Computed values

Formula	Symmetry	Method	Result
Zr₂Co₂Al	Cmmm	r²SCAN	enthalpy of formation -0.32 eV per atom
Ag₅In	Cmmm	r²SCAN	reflectance at 450 nm 69 %; reflectance at 550 nm 80 %; reflectance at 633 nm 88 %; reflectance at 650 nm 89 %
Na₂BaThF₈	C2	r²SCAN	occupation n_2p per F atom 5.6; DOS-weighted average of E − E_VBM over occupied F 2p states -0.95 eV
MgZn₄Ga	F4̄3m	r²SCAN	mean net atomic charge of Mg from Bader analysis 1.56 e; mean net atomic charge of Zn from Bader analysis -0.33 e; mean net atomic charge of Ga from Bader analysis -0.24 e
RbTi₂Cl₆	C2/m	r2SCAN+U+rVV10	b-axis hole effective mass 3.2 m₀; m* of holes at 4° from the a-axis 6.9 m₀
Cs₈As₂Se	Immm	r2SCAN+rVV10	theoretical E_g (direct) 0.90 eV
Ba₈RhAu₂	C2/m	r2SCAN+rVV10	stiffness coefficient c11 17.7 GPa; stiffness coefficient c12 7.8 GPa; stiffness coefficient c13 6.4 GPa; stiffness coefficient c22 24.1 GPa; stiffness coefficient c23 6.8 GPa; stiffness coefficient c33 22.7 GPa
Tl₂CaPaTe₄	P2/m	r2SCAN+rVV10	conduction-band effective mass along b 2.5 m₀; conduction-band effective mass at 11° from the c axis 9.2 m₀; m_e* at 11° from the (100) plane normal 18 m₀